## hexagonal VN (P-6m2, No. 187), Zn diffusing by the vacancy mechanism, substitutional on the N site, paired with a N vacancy, chemical potentials limited by the elemental phases or spontaneous vacancy formation, competing compounds neglected
PBEsol on r2SCAN geometries results
remark: the same calculation in r2SCAN missed its lab check; an upper bound; a structure wasn't relaxed in its final electronic state; diffusion in real samples may be far faster
activation energy for diffusion including vacancy formation in the vanadium-rich limit: 3.52 eV
activation energy for diffusion including vacancy formation in the nitrogen-rich limit: 6.27 eV

## orthorhombic Ni2Si (Pnma, No. 62), Ga diffusing by the vacancy mechanism, Ni sublattice, paired with V_Ni, lattice parameters b < a < c, rich limits at the elemental references or the onset of spontaneous vacancy formation, other compounds not considered
RPBE on r2SCAN geometries results
remark: the same calculation in r2SCAN missed its lab check; diffusion in real samples may be far faster
activation energy for diffusion including vacancy formation in the nickel-rich limit: 1.93 eV
activation energy for diffusion including vacancy formation in the silicon-rich limit: 1.16 eV

## cubic Ag (Fm-3m, No. 225), Sc diffusing by the vacancy mechanism, on the Ag sublattice, in a pair with one Ag vacancy
optB86b-vdW on r2SCAN geometries results
remark: the same calculation in r2SCAN missed its lab check on differences between solutes
activation energy of diffusion with equilibrium vacancies: 1.59 eV
activation energy for diffusion with a frozen-in vacancy concentration: 0.65 eV

## ZrC (Fm-3m), Au migration by the vacancy mechanism, on Zr's site, paired with a vacancy of Zr, rich limits set by the pure elements or spontaneous vacancies, ignoring other compounds
r2SCAN results
remark: this method missed its lab check; an upper bound; a lower path may be missing; diffusion in real samples may be far faster
activation energy for diffusion including vacancy formation in the zirconium-rich limit: 9.50 eV
activation energy for diffusion including vacancy formation in the carbon-rich limit: 8.35 eV

## cubic W (Im-3m, No. 229), La diffusing by the vacancy mechanism, on the W sublattice, in a pair with one W vacancy
PBEsol on r2SCAN geometries results
remark: the same calculation in r2SCAN missed its lab check on differences between solutes; may not be converged with the cell's size
activation energy of diffusion with equilibrium vacancies: 4.72 eV
activation energy for diffusion with a frozen-in vacancy concentration: 1.31 eV

## hexagonal V2AlC (P6_3/mmc, No. 194), Li diffusing by the vacancy mechanism, on the Al sublattice, in a pair with one Al vacancy
r2SCAN results
remark: this method missed its lab check; diffusion in real samples may be far faster
equilibrium-vacancy diffusion activation energy with μ_Al set to bulk Al: 3.99 eV

## cubic OsAl (Pm-3m, No. 221), Ta diffusing by the vacancy mechanism, substitutional on the Al site, paired with an Al vacancy, chemical potentials limited by the elemental phases or spontaneous vacancy formation, competing compounds neglected
RPBE on r2SCAN geometries results
remark: the same calculation in r2SCAN missed its lab check; diffusion in real samples may be far faster
activation energy for diffusion including vacancy formation in the osmium-rich limit: 6.71 eV
activation energy for diffusion including vacancy formation in the aluminum-rich limit: 7.44 eV

## hexagonal Ta2AlC (P6_3/mmc, No. 194), Pd diffusing by the vacancy mechanism, on the Al sublattice, in a pair with one Al vacancy
r2SCAN results
remark: this method missed its lab check; diffusion in real samples may be far faster
equilibrium-vacancy diffusion activation energy with μ_Al set to bulk Al: 3.83 eV

## hexagonal Ti (P6_3/mmc, No. 194), Bi diffusing by the vacancy mechanism, on the Ti sublattice, in a pair with one Ti vacancy
optB86b-vdW on r2SCAN geometries results
remark: the same calculation in r2SCAN missed its lab check on differences between solutes
activation energy of diffusion with equilibrium vacancies: 2.40 eV
activation energy for diffusion with a frozen-in vacancy concentration: 0.22 eV

## hexagonal Hf (P6_3/mmc, No. 194), Sc diffusing by the vacancy mechanism, on the Hf sublattice, in a pair with one Hf vacancy
r2SCAN results
remark: this method missed its lab check on differences between solutes
activation energy of diffusion with equilibrium vacancies: 3.60 eV
activation energy for diffusion with a frozen-in vacancy concentration: 1.08 eV

## cubic ScAl (Pm-3m, No. 221), Mo diffusing by the vacancy mechanism, substitutional on the Al site, paired with an Al vacancy, chemical potentials limited by the elemental phases or spontaneous vacancy formation, competing compounds neglected
PBEsol on r2SCAN geometries results
remark: the same calculation in r2SCAN missed its lab check; the whole cell distorts, so it may depend on the cell's size; an upper bound; diffusion in real samples may be far faster
activation energy for diffusion including vacancy formation in the scandium-rich limit: 3.50 eV
activation energy for diffusion including vacancy formation in the aluminum-rich limit: 4.43 eV

## tetragonal WSi2 (I4/mmm, No. 139), Rh diffusing by the vacancy mechanism, substitutional on the Si site, paired with a Si vacancy, chemical potentials limited by the elemental phases or spontaneous vacancy formation, competing compounds neglected
optB86b-vdW on r2SCAN geometries results
remark: the same calculation in r2SCAN missed its lab check; may not be converged with the cell's size; an upper bound; diffusion in real samples may be far faster
activation energy for diffusion including vacancy formation in the tungsten-rich limit: 1.96 eV
activation energy for diffusion including vacancy formation in the silicon-rich limit: 2.42 eV

## cubic RhAl (Pm-3m, No. 221), Zr diffusing by the vacancy mechanism, substitutional on the Rh site, paired with a Rh vacancy, chemical potentials limited by the elemental phases or spontaneous vacancy formation, competing compounds neglected
r2SCAN results
remark: this method missed its lab check; may not be converged with the cell's size; an upper bound; diffusion in real samples may be far faster
activation energy for diffusion including vacancy formation in the rhodium-rich limit: 5.30 eV
activation energy for diffusion including vacancy formation in the aluminum-rich limit: 3.52 eV

## Al (Fm-3m), Hf migration by the vacancy mechanism, on Al's site, paired with a vacancy of Al
RPBE on r2SCAN geometries results
remark: the same calculation in r2SCAN missed its lab check on differences between solutes
activation energy of diffusion with equilibrium vacancies: 1.78 eV
activation energy for diffusion with a frozen-in vacancy concentration: 1.23 eV

## cubic TiN (Fm-3m, No. 225), Cd diffusing by the vacancy mechanism, substitutional on the Ti site, paired with a Ti vacancy, chemical potentials limited by the elemental phases or spontaneous vacancy formation, competing compounds neglected
optB86b-vdW on r2SCAN geometries results
remark: the same calculation in r2SCAN missed its lab check; diffusion in real samples may be far faster
activation energy for diffusion including vacancy formation in the titanium-rich limit: 6.04 eV
activation energy for diffusion including vacancy formation in the nitrogen-rich limit: 3.52 eV

## TaC (Fm-3m), In migration by the vacancy mechanism, on C's site, paired with a vacancy of C, rich limits set by the pure elements or spontaneous vacancies, ignoring other compounds
optB86b-vdW on r2SCAN geometries results
remark: the same calculation in r2SCAN missed its lab check; diffusion in real samples may be far faster
activation energy for diffusion including vacancy formation in the tantalum-rich limit: 2.92 eV
activation energy for diffusion including vacancy formation in the carbon-rich limit: 3.52 eV

## hexagonal Re (P6_3/mmc, No. 194), K diffusing by the vacancy mechanism, on the Re sublattice, in a pair with one Re vacancy
optB86b-vdW on r2SCAN geometries results
remark: the same calculation in r2SCAN missed its lab check on differences between solutes; may not be converged with the cell's size
activation energy of diffusion with equilibrium vacancies: 3.90 eV
activation energy for diffusion with a frozen-in vacancy concentration: 0.57 eV

## hexagonal MoC (P-6m2, No. 187), Ge diffusing by the vacancy mechanism, substitutional on the Mo site, paired with a Mo vacancy, chemical potentials limited by the elemental phases or spontaneous vacancy formation, competing compounds neglected
RPBE on r2SCAN geometries results
remark: the same calculation in r2SCAN missed its lab check; diffusion in real samples may be far faster
activation energy for diffusion including vacancy formation in the molybdenum-rich limit: 7.66 eV
activation energy for diffusion including vacancy formation in the carbon-rich limit: 7.29 eV

## hexagonal MoP (P-6m2, No. 187), Ni diffusing by the vacancy mechanism, substitutional on the P site, paired with a P vacancy, chemical potentials limited by the elemental phases or spontaneous vacancy formation, competing compounds neglected
r2SCAN results
remark: this method missed its lab check; an upper bound; diffusion in real samples may be far faster
activation energy for diffusion including vacancy formation in the molybdenum-rich limit: 3.65 eV
activation energy for diffusion including vacancy formation in the phosphorus-rich limit: 5.07 eV

## cubic Nb (Im-3m, No. 229), Cd diffusing by the vacancy mechanism, on the Nb sublattice, in a pair with one Nb vacancy
optB86b-vdW on r2SCAN geometries results
remark: the same calculation in r2SCAN missed its lab check on differences between solutes
activation energy of diffusion with equilibrium vacancies: 3.25 eV
activation energy for diffusion with a frozen-in vacancy concentration: 0.45 eV

## Ni2Al3 (P-3m1), Bi migration by the vacancy mechanism, on Al's site, paired with a vacancy of Al, rich limits set by the pure elements or spontaneous vacancies, ignoring other compounds
RPBE on r2SCAN geometries results
remark: the same calculation in r2SCAN missed its lab check; an upper bound; diffusion in real samples may be far faster
activation energy for diffusion including vacancy formation in the nickel-rich limit: 2.33 eV
activation energy for diffusion including vacancy formation in the aluminum-rich limit: 3.33 eV

## Ti2AlC (P63/mmc), Cr migration by the vacancy mechanism, on Al's site, paired with a vacancy of Al
r2SCAN results
remark: this method missed its lab check; diffusion in real samples may be far faster
equilibrium-vacancy diffusion activation energy with μ_Al set to bulk Al: 3.80 eV

## hexagonal TiB2 (P6/mmm, No. 191), Ge diffusing by the vacancy mechanism, substitutional on the Ti site, paired with a Ti vacancy, chemical potentials limited by the elemental phases or spontaneous vacancy formation, competing compounds neglected
optB86b-vdW on r2SCAN geometries results
remark: the same calculation in r2SCAN missed its lab check; may not be converged with the cell's size; diffusion in real samples may be far faster
activation energy for diffusion including vacancy formation in the titanium-rich limit: 9.35 eV
activation energy for diffusion including vacancy formation in the boron-rich limit: 6.06 eV

## NiAl (Pm-3m), Nb migration by the vacancy mechanism, on Al's site, paired with a vacancy of Al, rich limits set by the pure elements or spontaneous vacancies, ignoring other compounds
PBEsol on r2SCAN geometries results
remark: the same calculation in r2SCAN missed its lab check; an upper bound; diffusion in real samples may be far faster
activation energy for diffusion including vacancy formation in the nickel-rich limit: 2.60 eV
activation energy for diffusion including vacancy formation in the aluminum-rich limit: 3.72 eV